First-principles data

NaYO₂ (space group P6₃/mmc, No. 194) (+2% axial strain in the [112̄0] direction) was studied in HSE06, where its computed lowest direct band-gap energy E_dir equals 5.509 eV, its E_strained − E_unstrained equals 3.515 meV per atom and its stress along the uniaxial loading direction (positive for tension) equals 3.976 GPa.
Within PET-MAD-S 1.6 (machine-learned potential), La6Cd3In (space group Pmm2) (remark: without LO-TO splitting) is found to have a highest optical phonon frequency at Γ of 153 1/cm.
Ca₄As₂HBr (space group R3̄m, No. 166) (constrained to the Sr₄As₂HBr lattice) was studied in HSEsol, where its computed band gap Eg equals 2.42 eV.
HgMgZnS₃ (space group Cm, No. 8) was studied in PBEsol, where its V/N equals 22.3 Å³/atom.
Ti₂ZrS₄Se₂ (space group P3m1, No. 156) was studied in HSE12, where its computed band gap Eg equals 0.71 eV.
Within PET-OMat-S (machine-learned potential), MgZr₃Au₂NiAl₂ (space group Amm2, No. 38) (remark: without LO-TO splitting) is found to have a highest optical phonon frequency at Γ of 324 1/cm.
Within LAK, CaF2-type NiSi₂ is found to have a density of states within about 0.4 eV of the Fermi energy of 0.265 states/eV per atom.
Within r2SCAN, BaMg2S3 (space group Immm) is found to have a V/N of 23.1 Å³/atom.
Within HSE06, Ca₄TeSBr₂ (space group P2/m, No. 10) is found to have a density of states within about 0.4 eV of the Fermi energy of 0.432 states/eV per atom, an isotropic shear modulus μ (Hill approximation) of 18.59 GPa, a modulus of elasticity (Hill average) of 46.49 GPa, a highest zone-center phonon frequency of the computed cell of 251.6 1/cm, a ν (Hill average) of 0.250 and a vL (polycrystal) of 3.941 km s⁻¹.
Within N12, Sr₃Sc₂O₅Te (space group P4/mmm, No. 123) (remark: without LO-TO splitting) is found to have a highest optical phonon frequency at Γ of 740 1/cm.
Within PET-OMat-S+D3(BJ) (machine-learned potential), LiInC (space group F4̄3m, No. 216) is found to have an isotropic shear modulus μ (Hill approximation) of 69.40 GPa, a modulus of elasticity (Hill average) of 166.0 GPa, an elastic stiffness constant C11 of 218.5 GPa, an elastic stiffness constant C12 of 27.12 GPa, an elastic stiffness constant C44 of 55.84 GPa and a ν (Hill average) of 0.196.
Ba₃SrTa₂O₉ (space group P3̄m1, No. 164) ((101̄0) biaxial strain, ε = -1.2%) was studied in HSE06, where its computed band gap Eg equals 5.00 eV.
Within PBEsol, LuNbO₄ (space group F4̄3m, No. 216) is found to have a ν (Hill average) of 0.428, a vL (polycrystal) of 5.331 km s⁻¹, a polycrystalline transverse sound velocity of 1.895 km s⁻¹ and a Debye characteristic temperature from elastic data of 204.7 K.
SiSbSe₃ (space group R3̄, No. 148) was studied in r2SCAN+D3(BJ), where its ρ equals 4.875 g cm⁻³, its average nearest-neighbour interatomic distance equals 2.409 Å, its cell parameter a equals 6.695 Å, its length of lattice vector c equals 20.36 Å and its mean nearest-neighbour distance of Se equals 2.288 Å.
K2CdSnS4 (space group I-42m) (+1% biaxial strain in the (110) plane) was studied in r2SCAN, where its cell parameter a equals 7.816 Å, its length of lattice vector c equals 6.830 Å, its ρ equals 3.483 g cm⁻³, its average nearest-neighbour interatomic distance equals 2.664 Å, its shortest center-to-vertex distance in the Cd coordination polyhedron equals 2.604 Å and its maximum distance from Cd to its first-shell neighbors equals 2.607 Å. Measurements on unstrained K2CdSnS4 (monoclinic) find a density of 3.209 g/cm³ (X-ray density).
InSn₂Sb (space group R3m, No. 160) was studied in r2SCAN+SOC, where its computed band gap Eg equals 0.00 eV.